formula, symmetry, system, method, remark, result, experiment
NiIrCl6, C2, -3% uniaxial strain along [100], PBE+D3(BJ), -, unit cell dimension a 5.787 Å; lattice constant b 10.44 Å; c-axis lattice parameter 5.916 Å; crystal density 4.532 g/cm3; mean NN distance 2.321 Å; minimum distance from Cl to its nearest neighbors 2.312 Å, -
rocksalt titanium nitride, -, -1.5% strain applied along the [001] axis, DFT-PBEsol, -, density of states within about 0.2 eV of the Fermi energy 0.396 states/eV per atom; average band velocity magnitude at E_F 7.430 10⁵ m/s; strain energy per atom 4.422 meV atom⁻¹; uniaxial stress σ (positive in tension) -10.23 GPa, -
tin tungsten oxide (SnWO5), Pmc21, -1% strain applied along the [001] axis, MACE-MPA-0 (machine-learned potential), -, mean atomic volume 17.1 Å^3/atom, -
ordered Hf0.5Zr0.25Ti0.25O2, Pm, +1.6% strain applied along the [010] axis, DFT-PBEsol, -, maximum first-shell bond length around titanium 2.322 Å; ⟨ε_⊥⟩ -0.384 %, -
Au2NiAg intermetallic, F-43m, -, PET-OMat-S (machine-learned potential), without LO-TO splitting, maximum zone-center phonon frequency (no LO-TO splitting) 161 cm-1, -
calcium tantalum niobium oxide (CaTaNbO6), F-43m, -, DFT-PBEsol, -, electron band mass 0.37 m0, -
lanthanum lead tin oxide (La2PbSnO6), R-3, -, DFT-PBE, -, lowest optical phonon frequency at Γ (imaginary shown as negative) 73.84 cm-1, -
NiAs-type PtSb, -, -, LDA (VWN), -, density of states within about 0.2 eV of the Fermi energy 0.480 states/eV per atom; average band velocity magnitude at E_F 7.493 10⁵ m/s, -
10H-zinc sulfide, -, -, DFT-r2SCAN, -, electron band mass 0.20 m0, ZnS (phase not stated): electron mass 0.28 m_e (at Γ)
tungsten disulfide, P-3m1, 3 GPa, r²SCAN+rVV10, doubtful: it includes the strain energy of another functional's geometry, enthalpy with the R3m phase taken as zero 317.2 meV atom⁻¹, -
sodium thioarsenite, R3c, -, SevenNet-0 (machine-learned potential), -, Voigt–Reuss–Hill shear modulus 9.04 GPa; VRH-averaged elastic modulus E 23.53 GPa; second-order elastic constant C11 36.04 GPa; second-order elastic constant C12 17.02 GPa; second-order elastic constant C13 14.03 GPa; second-order elastic constant C33 22.42 GPa, -
Mn2Ni4CdGa intermetallic, R-3m, -, MACE-MPA-0 (machine-learned potential), -, mean atomic volume 13.1 Å^3/atom, -